Calculated properties

formula & symmetry & system & method & frequency below which phonons contribute 50% of κ$_L$ [cm^-1] & frequency below which phonons contribute 90% of κ$_L$ [cm^-1] \\
\hline
Sr$_2$LaPtO$_6$ & P2$_1$/c, no. 14 & evaluated at temperature T = 600 K & DFT-r2SCAN & 48 & 140 \\